Calculated properties

the aqueous cleavage of the Si-O bond of Si(OPO(OH)2)(OSiH3)2-OSiH3 (a cluster model of SiO2) by OH⁻, 3 further explicit waters, etchant at 1 mol/L, associative path by ωB97M-V/SMD//B3LYP-D4 (remark: this method missed its lab check) -> electronic energy of the reactant complex relative to the separated reactants -161.9 kJ/mol, electronic energy of the first transition state relative to the separated reactants (Si-O forms and H transfer) -126.8 kJ/mol, electronic energy of the intermediate relative to the separated reactants (adduct) -149.8 kJ/mol, electronic energy of the second transition state relative to the separated reactants (Si-O breaks and H transfer) -121.5 kJ/mol, electronic energy of the product complex relative to the separated reactants -163.1 kJ/mol
H2SO4 attack on a Sn(OH)3-OSn(OH)3 cluster representing SnO2 with Sn–O bond rupture in aqueous medium, pathway with the new ligand coordinating to the metal first, 3 additional explicit waters, preformed etchant complex at 1 mol/L by ωB97M-V/SMD//B3LYP-D4 (remark: this method missed its lab check; includes the metal's uptake of water; the metal may hold too few waters; forms with a further bridge, which can be much lower, were left out) -> electronic energy of the reactant complex relative to the separated reactants -186.4 kJ/mol, electronic energy of the first transition state relative to the separated reactants (Sn-O forms) -172.3 kJ/mol, electronic energy of the first intermediate relative to the separated reactants (with the bond whole and a new group other than water on the metal) -231.3 kJ/mol, electronic energy of the second transition state relative to the separated reactants (H transfer) -171.3 kJ/mol, electronic energy of the second intermediate relative to the separated reactants (with the bond whole and a new group other than water on the metal) -175.0 kJ/mol, electronic energy of the third transition state relative to the separated reactants (Sn-O breaks) -169.1 kJ/mol
HF2⁻-induced splitting of SiF3-OSi(OH)2F (SiO2 model cluster) at its Si–O bond under aqueous conditions, 3 additional explicit H₂O, etchant at 1 mol L⁻¹, associative reaction path by ωB97M-V/SMD//B3LYP-D4 (remark: this method missed its lab check) -> electronic energy of the reactant complex relative to the separated reactants -69.3 kJ/mol, electronic energy of the first transition state relative to the separated reactants (Si-F forms and H transfer) -68.1 kJ/mol, electronic energy of the first intermediate relative to the separated reactants (adduct) -115.7 kJ/mol, electronic energy of the second transition state relative to the separated reactants (Si-F forms and H transfer) -97.2 kJ/mol, electronic energy of the second intermediate relative to the separated reactants (adduct) -128.5 kJ/mol, electronic energy of the third transition state relative to the separated reactants (H transfer) -130.7 kJ/mol
H2F3⁻-induced splitting of Si(OH)2F-OSi(OH)3 (SiO2 model cluster) at its Si–O bond under aqueous conditions, 3 additional explicit H₂O, etchant at 1 mol L⁻¹, associative reaction path by ωB97M-V/SMD//B3LYP-D4 (remark: this method missed its lab check) -> electronic energy of the reactant complex relative to the separated reactants -82.9 kJ/mol, electronic energy of the first transition state relative to the separated reactants (Si-F forms and 2 H transfers) -63.6 kJ/mol, electronic energy of the first intermediate relative to the separated reactants (adduct) -86.8 kJ/mol, electronic energy of the second transition state relative to the separated reactants (H transfer) -63.3 kJ/mol, electronic energy of the second intermediate relative to the separated reactants (adduct) -69.7 kJ/mol, electronic energy of the third transition state relative to the separated reactants (Si-O breaks) -64.9 kJ/mol
hydrolytic Si–O cleavage facilitated by aqueous F⁻ in a Si(OH)2F-OSi(OH)3 cluster representing SiO2, 3 additional explicit H₂O, etchant at 1 mol L⁻¹, associative reaction path by ωB97M-V/SMD//B3LYP-D4 (remark: this method missed its lab check) -> electronic energy of the reactant complex relative to the separated reactants -90.4 kJ/mol, electronic energy of the first transition state relative to the separated reactants (Si-O forms) -70.2 kJ/mol, electronic energy of the first intermediate relative to the separated reactants (adduct) -74.7 kJ/mol, electronic energy of the second transition state relative to the separated reactants (H transfer) -54.6 kJ/mol, electronic energy of the second intermediate relative to the separated reactants (adduct) -58.3 kJ/mol, electronic energy of the third transition state relative to the separated reactants (Si-O breaks and H transfer) -42.0 kJ/mol
Ge-Ge bond cleavage in GeH(GeH3)F-GeH3 (a cluster model of germanium) by HF2⁻ in aqueous solution, 3 additional explicit H₂O, etchant at 1 mol L⁻¹, associative reaction path by ωB97M-V/SMD//B3LYP-D4 (remark: this method missed its lab check) -> electronic energy of the reactant complex relative to the separated reactants -29.8 kJ/mol, electronic energy of the first intermediate relative to the separated reactants (adduct) -40.5 kJ/mol, electronic energy of the second intermediate relative to the separated reactants (with the bond broken and a new group on the center) 68.5 kJ/mol, electronic energy of the third transition state relative to the separated reactants (2 H transfers) 100.8 kJ/mol, electronic energy of the product complex relative to the separated reactants -53.8 kJ/mol
wet-chemical scission of the tin silicate model compound Sn(OH)3–OSi(OH)3 at its Sn–O bond by aqueous H2O2 along a pathway that conserves the O–O bond, 3 added explicit waters, c(etchant) = 1 mol/L, via initial addition of the new group to the metal by ωB97M-V/SMD//B3LYP-D4 (remark: this method missed its lab check; includes the metal's uptake of water; the metal may hold too few waters; forms with a further bridge, which can be much lower, were left out) -> electronic energy of the reactant complex relative to the separated reactants -116.1 kJ/mol, electronic energy of the first transition state relative to the separated reactants (Sn-O forms) -86.8 kJ/mol, electronic energy of the first intermediate relative to the separated reactants (with the bond whole and a new group other than water on the metal) -102.2 kJ/mol, electronic energy of the second transition state relative to the separated reactants (2 H transfers) -72.0 kJ/mol, electronic energy of the second intermediate relative to the separated reactants (with the bond whole and a new group other than water on the metal) -87.6 kJ/mol, electronic energy of the third transition state relative to the separated reactants (Sn-O breaks) -66.8 kJ/mol
HCl attack on a NbO(OH)2-ONbO(OH)2 cluster representing Nb2O5 with Nb–O bond rupture in aqueous medium, pathway with the new ligand coordinating to the metal first, 3 additional explicit waters, preformed etchant complex at 1 mol/L by ωB97M-V/SMD//B3LYP-D4 (remark: this method missed its lab check; includes the metal's uptake of water; the metal may hold too few waters; forms with a further bridge, which can be much lower, were left out) -> electronic energy of the reactant complex relative to the separated reactants -105.6 kJ/mol, electronic energy of the first transition state relative to the separated reactants (Nb-Cl forms) -73.5 kJ/mol, electronic energy of the first intermediate relative to the separated reactants (with the bond whole and a new group other than water on the metal) -130.5 kJ/mol, electronic energy of the second transition state relative to the separated reactants (2 H transfers) -68.7 kJ/mol, electronic energy of the second intermediate relative to the separated reactants (with the bond whole and a new group other than water on the metal) -103.6 kJ/mol, electronic energy of the third transition state relative to the separated reactants (Nb-O breaks) -65.3 kJ/mol